Compound	Symmetry	System	Method	Remark	Result	measured
Al3TiZr2	P6_3/mmc	(10-10) slab, 4.7 Å film	DFT (r2SCAN)	-	surface energy 1.71 J/m2	-
Co3NiSe7S	Cm	-	rVV10	-	average DOS within approximately ±0.4 eV of the Fermi level 0.666 states/eV per atom; ΔE_mix vs. C2/m Co3NiSe8 and C2/m Co3NiS8 1.527 meV per atom	-
N4TaZr4	I4/m	-	PET-MAD-S 1.6 (machine-learned potential)	-	volume per atom 13.0 Å^3/atom	-
α-cristobalite silicon dioxide	P4_12_12	(101) slab, 4.1 Å film	hybrid DFT (HSE06)	doubtful	ionization potential 9.46 eV	SiO2 (amorphous): ionisation energy 9.4 eV
Al2As6In5P	Imm2	neutral interstitial hydrogen, 28-atom cell	r2SCAN+rVV10	doubtful: the moment doesn't fit the electron count, so bands are partly filled on this k-mesh	M_tot per cell 0.661 μB; largest local magnetic moment (spin contribution) 0.037 μB	-
BaIn2P2	C2/m	-	DFT (r2SCAN)	-	computed energy band gap 0.42 eV	-
zinc-blende magnesium selenide	-	titanium at the magnesium position, 1 in 27	DFT (r2SCAN)	-	lattice parameter a 5.952 Å; average nearest-neighbor distance at the 4-coordinate dopant site 2.602 Å; change in average atomic volume 0.232 %	-
B4Ir5Sc2	Fmmm	neutral boron vacancy defect, 33-atom cell	r2SCAN+SOC	-	average DOS within approximately ±0.4 eV of the Fermi level 0.269 states/eV per atom	-
GeO2	C2/m	(001) surface, 15.1 Å film	HISS	-	ionization potential 10.43 eV	-
NbV5Mo2	I4/mmm	neutral Nb vacancy, 32-atom cell	optB88-vdW	-	average DOS within approximately ±0.4 eV of the Fermi level 1.288 states/eV per atom	-
AsBiLi2Mg2	P-4m2	-	GW (G₀W₀@r2SCAN)	-	computed maximum bandgap in the neighbourhood of the Fermi energy 1.367 eV; computed energy gap between occupied and unoccupied states 1.367 eV	-
AlNbCN	P3m1	(11-20) surface, 9.7 Å film	DFT (r2SCAN)	-	average nearest-neighbour interatomic distance 1.934 Å; extent of the slab's atomic coordinates along the surface normal 8.342 Å; minimum interatomic distance 1.824 Å	-
C3N3V2Zr4	P3m1	molybdenum at the vanadium position (next to 6 N), 1 in 6	DFT-PBEsol	-	average DOS within approximately ±0.4 eV of the Fermi level 0.400 states/eV per atom; spin polarization P close to the Fermi level 18.72 %; M_tot per cell 2.243 μB; largest local magnetic moment (spin contribution) 0.888 μB	-
scheelite-type strontium molybdate	I4_1/a	hydrogen at the oxygen position, 6.25% H	r2SCAN+D3(BJ)-ATM	-	computed maximum bandgap in the neighbourhood of the Fermi energy 2.952 eV; computed energy gap between occupied and unoccupied states 0.969 eV	-
AlAs2In3P2	Amm2	nitrogen at the arsenic position, 1 in 8	DFT-PBEsol	-	energy of substitution 0.68 eV	-
Cd3HgS3Se	Cm	(010) surface, 10.4 Å film	DFT-PBEsol	-	ionization potential 5.83 eV	-